Computed values

Within r2SCAN0, HgScOSe in C2/m is found to have a theoretical VBM–CBM gap of 2.26 eV. Within MACE-MPA-0 (machine-learned potential), Y2ScInN4 in P4/mmm ((001) in-plane biaxial strain of -1.5%) is found to have a softest optical mode frequency at q = 0 (negative if unstable) of -217.2 cm-1.